Computed values

1. first transition state (TS1) for OH⁻ attack on GaCl2(H2O)-SbH2 (a cluster representing GaSb) leading to Ga–Sb bond rupture in water, 3 further explicit waters, etchant at 1 mol/L, hydrolysis; at this point: Ga-O forms and Ga-Sb breaks: ωB97M-V/SMD//B3LYP-D4 Wiberg bond order between the central Ga and the leaving Sb 0.28, central Ga atomic charge (IAO) 0.97 e, IAO atomic charge on the departing Sb atom -0.44 e, Wiberg bond index (WBI) for the incipient Ga–O bond 0.43